DFT results

r2SCAN+rVV10 shifted to the HSE06 gap gives SrPb₂(BO₃)₂ [P3̄] a long-wavelength index of refraction of 1.85, an electronic dielectric constant of 3.42, a n(589 nm) of 1.90, a long-wavelength Δn of 0.068, a birefringence at 589 nm of 0.077 and an Abbe number of 25.
r2SCAN+U predicts that BaLa₅Cr₅TiO₁₈ [P3] has an ab-plane hole mass of 6.9 mₑ.
DFT-r2SCAN gives Y₄GaAlO [Cmcm] an electric field gradient V_zz at Ga of -2.80 ×10²¹ V/m², a quadrupole asymmetry parameter for gallium of 0.18, a Ga NQCC (absolute value) of 11.6 MHz, a max. NQR freq. (Ga) of 5.82 MHz, an electric field gradient V_zz at Al of -0.74 ×10²¹ V/m² and a quadrupole asymmetry parameter for aluminum of 0.21.
r2SCAN+rVV10 predicts that Na2MnNpTe4 [P2/m] has an electric field gradient V_zz at Mn of 2.19 ×10²¹ V/m², a quadrupole asymmetry parameter for manganese of 0.40, a Mn NQCC (absolute value) of 17.5 MHz and a max. NQR freq. (Mn) of 5.10 MHz.
DFT-r2SCAN gives Ta4CuSi [I422] an atomic volume of 15.9 Å³ per atom.
r2SCAN+rVV10 predicts that CsLiHfSe₃ [P2₁/m] has an avg. Bader charge (Cs) of 0.80 e, an avg. Bader charge (Li) of 0.86 e, an avg. Bader charge (Hf) of 2.12 e and an avg. Bader charge (Se) of -1.26 e.
DFT-r2SCAN gives ZrRuSi [P6̄2m] a g(E_F) of 0.43 per eV per atom.
DFT-r2SCAN predicts that Sr₆Ta₂O₁₁ [P1] has a m*_DOS (electrons) of 0.68 mₑ, an effective density of states at the conduction band edge at 300 K of 1.4e+19 per cm³, a ΔE to next CB of 0.19 eV, a hole effective mass of 8.0 mₑ, a m_h* (DOS) of 9.6 mₑ and a 300 K effective density of valence-band states N_V of 7.5e+20 per cm³.
r2SCAN+U predicts that CoTe2O5 [Pbcn] has a shear modulus of elasticity of 34.4 GPa, a Young's modulus of 88.5 GPa, a negative ratio of transverse to axial strain of 0.29, a calculated density of 5.57 g/cc, an incompressibility K of 68.7 GPa and a universal anisotropy index (5G_V/G_R + K_V/K_R − 6) of 0.55.
DFT-r2SCAN gives MgZn2-type Na₂Ba a reflectivity at 450 nm of 63 %, a reflectivity at 550 nm of 76 %, a reflectivity at 633 nm of 76 % and a reflectivity at 650 nm of 76 %.
DFT-r2SCAN predicts that Ca₂CeS₄ [Pbam] has a b-axis hole effective mass of 1.5 mₑ, a m_h* (∥ a) of 1.8 mₑ and an effective mass of holes in the c direction of 2.4 mₑ.
r2SCAN+rVV10 gives C₇H₉N₃O [P2₁/c] a shortest H–N distance of 1.01 angstrom, a shortest C–H distance of 1.08 angstrom, a shortest C–O distance of 1.25 angstrom, a shortest C–N distance of 1.35 angstrom and a first-neighbor distance r(C–C) of 1.38 angstrom.
DFT-r2SCAN gives PdPtAu [C2/m] a mean Bader atomic volume of palladium of 14.5 Å3, a mean Bader atomic volume of platinum of 16.5 Å3 and a mean Bader atomic volume of gold of 16.6 Å3.
DFT-r2SCAN predicts that Ba₂TbNbO₆ [I4/m] has a m*_DOS (electrons) of 3.6 mₑ, an effective density of states at the conduction band edge at 300 K of 1.7e+20 per cm³, a ΔE to next CB of 0.00 eV, a hole effective mass of 2.9 mₑ, a m_h* (DOS) of 10 mₑ and a 300 K effective density of valence-band states N_V of 8e+20 per cm³.
r2SCAN+rVV10 gives Hg₂TeSe [P4̄m2] a L* of 65, an a* value of 1, a CIELAB b* of 3 and a CIELAB chroma C* of 3.
r2SCAN+rVV10 gives Ca₂SnI₆ [P3̄1m] an electron effective mass of 1.20 mₑ.